1. gaseous AlCl2, name: aluminium dichloride: binary-encounter-Bethe (BEB) theory on Hartree-Fock orbitals with an ωB97M-V threshold (remark: not checked against measurements) electron-impact ionization rate coefficient (Maxwellian electrons, kT = 2 eV) 3e-16 m³/s, electron-impact ionization rate coefficient (Maxwellian electrons, kT = 3 eV) 2.3e-15 m³/s, electron-impact ionization rate coefficient (Maxwellian electrons, kT = 5 eV) 1.4e-14 m³/s, electron-impact ionization rate coefficient (Maxwellian electrons, kT = 10 eV) 7e-14 m³/s
2. gaseous SiMe2(NEtMe), name: (ethylmethylamido)dimethylsilicon: binary-encounter-Bethe (BEB) theory on Hartree-Fock orbitals with an ωB97M-V threshold (remark: not checked against measurements) electron-impact ionization rate coefficient (Maxwellian electrons, kT = 2 eV) 1.1e-15 m³/s, electron-impact ionization rate coefficient (Maxwellian electrons, kT = 3 eV) 5.6e-15 m³/s, electron-impact ionization rate coefficient (Maxwellian electrons, kT = 5 eV) 2.9e-14 m³/s, electron-impact ionization rate coefficient (Maxwellian electrons, kT = 10 eV) 1.4e-13 m³/s
3. gaseous AsH2(tBu), name: (tert-butyl)arsine: binary-encounter-Bethe (BEB) theory on Hartree-Fock orbitals with an ωB97M-V threshold (remark: not checked against measurements) electron-impact ionization rate coefficient (Maxwellian electrons, kT = 2 eV) 4.3e-16 m³/s, electron-impact ionization rate coefficient (Maxwellian electrons, kT = 3 eV) 3.3e-15 m³/s, electron-impact ionization rate coefficient (Maxwellian electrons, kT = 5 eV) 2.1e-14 m³/s, electron-impact ionization rate coefficient (Maxwellian electrons, kT = 10 eV) 1.1e-13 m³/s
4. gaseous Ti(SiH3)4, name: tetrakis(silyl)titanium: binary-encounter-Bethe (BEB) theory on Hartree-Fock orbitals with an ωB97M-V threshold (remark: not checked against measurements; Hartree-Fock's electronic state may differ from DFT's) electron-impact ionization rate coefficient (Maxwellian electrons, kT = 2 eV) 1e-15 m³/s, electron-impact ionization rate coefficient (Maxwellian electrons, kT = 3 eV) 6.9e-15 m³/s, electron-impact ionization rate coefficient (Maxwellian electrons, kT = 5 eV) 4e-14 m³/s, electron-impact ionization rate coefficient (Maxwellian electrons, kT = 10 eV) 1.8e-13 m³/s
5. gaseous B(tBu)Cl2, name: (tert-butyl)dichloroborane: binary-encounter-Bethe (BEB) theory on Hartree-Fock orbitals with an ωB97M-V threshold (remark: not checked against measurements) electron-impact ionization rate coefficient (Maxwellian electrons, kT = 2 eV) 2.2e-16 m³/s, electron-impact ionization rate coefficient (Maxwellian electrons, kT = 3 eV) 2.4e-15 m³/s, electron-impact ionization rate coefficient (Maxwellian electrons, kT = 5 eV) 1.9e-14 m³/s, electron-impact ionization rate coefficient (Maxwellian electrons, kT = 10 eV) 1.1e-13 m³/s
6. gaseous CrH, name: chromium monohydride: binary-encounter-Bethe (BEB) theory on Hartree-Fock orbitals with an ωB97M-V threshold (remark: not checked against measurements; Hartree-Fock's electronic state may differ from DFT's) electron-impact ionization rate coefficient (Maxwellian electrons, kT = 2 eV) 4.7e-16 m³/s, electron-impact ionization rate coefficient (Maxwellian electrons, kT = 3 eV) 2.6e-15 m³/s, electron-impact ionization rate coefficient (Maxwellian electrons, kT = 5 eV) 1.2e-14 m³/s, electron-impact ionization rate coefficient (Maxwellian electrons, kT = 10 eV) 4.4e-14 m³/s
7. gaseous BBr3(PMe3), name: tribromo(trimethylphosphine)boron: binary-encounter-Bethe (BEB) theory on Hartree-Fock orbitals with an ωB97M-V threshold (remark: not checked against measurements) electron-impact ionization rate coefficient (Maxwellian electrons, kT = 2 eV) 8.1e-16 m³/s, electron-impact ionization rate coefficient (Maxwellian electrons, kT = 3 eV) 6.3e-15 m³/s, electron-impact ionization rate coefficient (Maxwellian electrons, kT = 5 eV) 3.9e-14 m³/s, electron-impact ionization rate coefficient (Maxwellian electrons, kT = 10 eV) 1.9e-13 m³/s
8. gaseous SiH3F, name: fluorosilane: binary-encounter-Bethe (BEB) theory on Hartree-Fock orbitals with an ωB97M-V threshold (remark: not checked against measurements) electron-impact ionization rate coefficient (Maxwellian electrons, kT = 2 eV) 5.3e-17 m³/s, electron-impact ionization rate coefficient (Maxwellian electrons, kT = 3 eV) 6e-16 m³/s, electron-impact ionization rate coefficient (Maxwellian electrons, kT = 5 eV) 4.9e-15 m³/s, electron-impact ionization rate coefficient (Maxwellian electrons, kT = 10 eV) 3e-14 m³/s
9. gaseous LaI2, name: lanthanum diiodide: binary-encounter-Bethe (BEB) theory on Hartree-Fock orbitals with an ωB97M-V threshold (remark: not checked against measurements; Hartree-Fock's electronic state may differ from DFT's) electron-impact ionization rate coefficient (Maxwellian electrons, kT = 2 eV) 2.7e-15 m³/s, electron-impact ionization rate coefficient (Maxwellian electrons, kT = 3 eV) 1.3e-14 m³/s, electron-impact ionization rate coefficient (Maxwellian electrons, kT = 5 eV) 5.2e-14 m³/s, electron-impact ionization rate coefficient (Maxwellian electrons, kT = 10 eV) 1.8e-13 m³/s
10. gaseous AlMe(SMe), name: (methanethiolato)(methyl)aluminium: binary-encounter-Bethe (BEB) theory on Hartree-Fock orbitals with an ωB97M-V threshold (remark: not checked against measurements) electron-impact ionization rate coefficient (Maxwellian electrons, kT = 2 eV) 9.7e-16 m³/s, electron-impact ionization rate coefficient (Maxwellian electrons, kT = 3 eV) 5.4e-15 m³/s, electron-impact ionization rate coefficient (Maxwellian electrons, kT = 5 eV) 2.7e-14 m³/s, electron-impact ionization rate coefficient (Maxwellian electrons, kT = 10 eV) 1.1e-13 m³/s
11. gaseous AlH2Me, name: dihydrido(methyl)aluminium: binary-encounter-Bethe (BEB) theory on Hartree-Fock orbitals with an ωB97M-V threshold (remark: not checked against measurements) electron-impact ionization rate coefficient (Maxwellian electrons, kT = 2 eV) 1.8e-16 m³/s, electron-impact ionization rate coefficient (Maxwellian electrons, kT = 3 eV) 1.6e-15 m³/s, electron-impact ionization rate coefficient (Maxwellian electrons, kT = 5 eV) 1.1e-14 m³/s, electron-impact ionization rate coefficient (Maxwellian electrons, kT = 10 eV) 5.5e-14 m³/s
12. gaseous Rh(acac)(cod), name: (acetylacetonato)(1,5-cyclooctadiene)rhodium: binary-encounter-Bethe (BEB) theory on Hartree-Fock orbitals with an ωB97M-V threshold (remark: not checked against measurements; Hartree-Fock's electronic state may differ from DFT's) electron-impact ionization rate coefficient (Maxwellian electrons, kT = 2 eV) 1.4e-15 m³/s, electron-impact ionization rate coefficient (Maxwellian electrons, kT = 3 eV) 8.9e-15 m³/s, electron-impact ionization rate coefficient (Maxwellian electrons, kT = 5 eV) 5.2e-14 m³/s, electron-impact ionization rate coefficient (Maxwellian electrons, kT = 10 eV) 2.6e-13 m³/s